{"compound": "InBa5", "space_group": "P4/mmm", "system": "(100) plane strained biaxially by +1.2%", "method": "TASK", "density of states N(E) averaged over approximately EF ± 0.2 eV [states/eV per atom]": 1.109}
{"compound": "WCuAl", "space_group": "Fmmm", "method": "DFT-LDA", "density of states N(E) averaged over approximately EF ± 0.2 eV [states/eV per atom]": 0.442}
{"compound": "ZnErAsO", "space_group": "R-3m", "method": "r2SCAN meta-GGA", "density of states N(E) averaged over approximately EF ± 0.2 eV [states/eV per atom]": 1.052, "spin polarization ratio near the Fermi energy [%]": -94.72, "maximum spin magnetic moment on a single atom [μ_B]": 2.853}
{"compound": "HgAu2GeTe4", "space_group": "I-42m", "system": "keeping the Au2HgSiTe4 lattice", "method": "DFT (PBEsol)", "density of states N(E) averaged over approximately EF ± 0.2 eV [states/eV per atom]": 0.155}
{"compound": "InRh2Ru", "space_group": "Fm-3m", "method": "HSE06 hybrid DFT", "density of states N(E) averaged over approximately EF ± 0.2 eV [states/eV per atom]": 0.363, "spin polarization ratio near the Fermi energy [%]": -24.97, "maximum spin magnetic moment on a single atom [μ_B]": 2.768}
{"compound": "ordered W0.5Mo0.5", "space_group": "Cmmm", "method": "GAM", "density of states N(E) averaged over approximately EF ± 0.2 eV [states/eV per atom]": 0.487, "average Fermi velocity [10⁵ m/s]": 7.179}
{"compound": "Ti3S2Se4", "space_group": "P-3m1", "method": "rVV10", "density of states N(E) averaged over approximately EF ± 0.2 eV [states/eV per atom]": 0.322, "Hill shear modulus [GPa]": 24.34, "E_VRH [GPa]": 60.73, "C11 [GPa]": 113.4, "C12 [GPa]": 27.26, "C13 [GPa]": 17.28}
{"compound": "Al2LaSi2", "space_group": "P-3m1", "method": "DFT-LDA", "density of states N(E) averaged over approximately EF ± 0.2 eV [states/eV per atom]": 0.385}
{"compound": "Zn2Pd2MgBa", "space_group": "P-3m1", "system": "(11-20) plane strained biaxially by +1%", "method": "DFT (PBEsol)", "density of states N(E) averaged over approximately EF ± 0.2 eV [states/eV per atom]": 0.414, "E_strained − E_unstrained [meV/atom]": 0.976, "mean in-plane stress σ∥ (positive = tensile) [GPa]": 0.703}
{"compound": "AlCuPdIr", "space_group": "F-43m", "system": "uniaxial strain ε = +0.5% along [110]", "method": "DFT (PBEsol)", "density of states N(E) averaged over approximately EF ± 0.2 eV [states/eV per atom]": 0.377, "average Fermi velocity [10⁵ m/s]": 5.403, "E_strained − E_unstrained [meV/atom]": 0.215, "σ_uniaxial (tensile > 0) [GPa]": 1.063}
{"compound": "W3Ta2Nb", "space_group": "Cmm2", "method": "DFT (PBEsol)", "density of states N(E) averaged over approximately EF ± 0.2 eV [states/eV per atom]": 0.719, "Hill shear modulus [GPa]": 93.95, "E_VRH [GPa]": 250.7, "direction-averaged Drude plasma frequency [eV]": 6.818, "direction-averaged resistivity scaling figure of merit (ρ0λ) [10⁻¹⁶ Ω m²]": 7.325, "polycrystalline Poisson's ratio ν (Hill average)": 0.334}
{"compound": "YNiZn4", "space_group": "R3m", "method": "LAK", "density of states N(E) averaged over approximately EF ± 0.2 eV [states/eV per atom]": 0.498}
{"compound": "AuAsS", "space_group": "Cm", "method": "rVV10", "remark": "doubtful", "density of states N(E) averaged over approximately EF ± 0.2 eV [states/eV per atom]": 0.475}
{"compound": "CaAg5In", "space_group": "I-4m2", "method": "HSE06 hybrid DFT", "density of states N(E) averaged over approximately EF ± 0.2 eV [states/eV per atom]": 0.313}
{"compound": "NiAuIn", "space_group": "Imma", "system": "+1% uniaxial strain along [010]", "method": "OFR2", "density of states N(E) averaged over approximately EF ± 0.2 eV [states/eV per atom]": 0.455, "E_strained − E_unstrained [meV/atom]": 0.334, "σ_uniaxial (tensile > 0) [GPa]": 0.750}
{"compound": "CuCsF5", "space_group": "C2/m", "system": "keeping the CsAgF5 lattice", "method": "r2SCAN meta-GGA", "remark": "doubtful", "density of states N(E) averaged over approximately EF ± 0.2 eV [states/eV per atom]": 0.141}
{"compound": "WNbTa4", "space_group": "C2/m", "system": "(010) plane strained biaxially by +1.6%", "method": "DFT (PBEsol)", "density of states N(E) averaged over approximately EF ± 0.2 eV [states/eV per atom]": 1.160, "E_strained − E_unstrained [meV/atom]": 7.875, "mean in-plane stress σ∥ (positive = tensile) [GPa]": 4.468}
{"compound": "ZnPtPdSc", "space_group": "F-43m", "method": "DFT-LDA", "density of states N(E) averaged over approximately EF ± 0.2 eV [states/eV per atom]": 0.494, "average Fermi velocity [10⁵ m/s]": 6.062}
{"compound": "SnPdBa", "space_group": "P63/mmc", "method": "HSEsol+SOC", "density of states N(E) averaged over approximately EF ± 0.2 eV [states/eV per atom]": 0.865}
{"compound": "Nb4Zr", "space_group": "C2/m", "method": "HSE06 hybrid DFT", "density of states N(E) averaged over approximately EF ± 0.2 eV [states/eV per atom]": 1.206}
{"compound": "Tl5CuY", "space_group": "P4/mmm", "system": "keeping the YCuIn5 lattice", "method": "DFT-LDA", "remark": "doubtful", "density of states N(E) averaged over approximately EF ± 0.2 eV [states/eV per atom]": 0.491}
{"compound": "AlPtCuMg", "space_group": "F-43m", "method": "DFT (PBEsol)", "density of states N(E) averaged over approximately EF ± 0.2 eV [states/eV per atom]": 0.290, "average Fermi velocity [10⁵ m/s]": 10.70, "Hill shear modulus [GPa]": 44.94, "E_VRH [GPa]": 121.4, "C11 [GPa]": 158.3, "C12 [GPa]": 124.2}
{"compound": "VPbO2", "space_group": "R-3m", "system": "+1% uniaxial strain along [11-20]", "method": "DFT (PBEsol)", "density of states N(E) averaged over approximately EF ± 0.2 eV [states/eV per atom]": 0.933, "average Fermi velocity [10⁵ m/s]": 2.264, "spin polarization ratio near the Fermi energy [%]": 89.36, "maximum spin magnetic moment on a single atom [μ_B]": 1.476, "E_strained − E_unstrained [meV/atom]": -0.679, "σ_uniaxial (tensile > 0) [GPa]": 0.003}
{"compound": "epsilon-tantalum nitride", "space_group": "P-62m", "method": "SCAN", "density of states N(E) averaged over approximately EF ± 0.2 eV [states/eV per atom]": 0.090}